r²SCAN+rVV10 with HSE06 band edges gives BeSe (110) on a TiO2 (110) (P4_2/mnm) substrate a hole barrier from the film into the substrate of 1.20 eV and an electron barrier from the substrate into the film of 1.16 eV. r2SCAN predicts that the Sc-Sn compound Sc2Sn [Pnma, no. 62] (remark: the crystal is unstable) has an energy released on reaction with solid magnesium of 0.44 eV per Mg atom.